{"formula": "NiK2O2", "sg": "No. 139", "xc": "r²SCAN+U", "potassium phonon band centre [cm⁻¹]": 132, "nickel phonon band centre [cm⁻¹]": 203, "oxygen phonon band centre [cm⁻¹]": 353}
{"formula": "TiAl2Sr3O9", "sg": "No. 164", "xc": "DFT (r2SCAN)", "strontium phonon band centre [cm⁻¹]": 133, "aluminum phonon band centre [cm⁻¹]": 366, "titanium phonon band centre [cm⁻¹]": 232, "oxygen phonon band centre [cm⁻¹]": 392}
{"formula": "WCaO4", "sg": "No. 13", "xc": "DFT (r2SCAN)", "calcium phonon band centre [cm⁻¹]": 217, "tungsten phonon band centre [cm⁻¹]": 192, "oxygen phonon band centre [cm⁻¹]": 464}
{"formula": "Bi8Te9", "sg": "No. 166", "xc": "r²SCAN+rVV10", "phonon band center [cm⁻¹]": 81, "ΘD from the first moment of the phonon DOS [K]": 154, "largest phonon DOS gap [cm⁻¹]": 0, "phonon zero-point energy EZP [meV atom⁻¹]": 15.0, "specific heat at constant volume at 298 K [J g⁻¹ K⁻¹]": 0.148}
{"formula": "Gd2OSeF2", "sg": "P63/m", "xc": "DFT (r2SCAN)", "gadolinium phonon band centre [cm⁻¹]": 131, "oxygen phonon band centre [cm⁻¹]": 409, "selenium phonon band centre [cm⁻¹]": 142, "fluorine phonon band centre [cm⁻¹]": 283}
{"formula": "Zn5Y", "sg": "No. 191", "xc": "DFT (r2SCAN)", "yttrium phonon band centre [cm⁻¹]": 123, "zinc phonon band centre [cm⁻¹]": 144}
{"formula": "BaAsF5", "sg": "No. 57", "xc": "DFT (r2SCAN)", "barium phonon band centre [cm⁻¹]": 102, "arsenic phonon band centre [cm⁻¹]": 220, "fluorine phonon band centre [cm⁻¹]": 254}
{"formula": "gamma-CoV2O6", "sg": "P-1", "xc": "r²SCAN+U", "cobalt phonon band centre [cm⁻¹]": 206, "vanadium phonon band centre [cm⁻¹]": 374, "oxygen phonon band centre [cm⁻¹]": 449}